substitutional boron on an ruthenium site in a-Ru80P20, mean over sites / r2SCAN (remark: not checked against measurements; a learned potential made the glass; sites were chosen for an easy hop of the host's atom) / E_m into a neighbouring V_Ru 0.88 eV